Computed values

rev-vdW-DF2//r2SCAN+rVV10 gives the ligand transfer F* + CH3COCl → Cl* + CH3COF, which hands Cl to a top Li atom (originally bonded to 5 F) on LiF surface with (100) orientation (1.18 nm² cell) (remark: not checked against measurements) an adsorption energy before reaction (negative if bound) of -0.30 eV, a reaction energy (from the separated reactants to the separated products) of 0.25 eV, a reaction energy (from the separated reactants to the adsorbed products, before desorption) of -0.16 eV and a desorption energy of the gaseous product of 0.41 eV.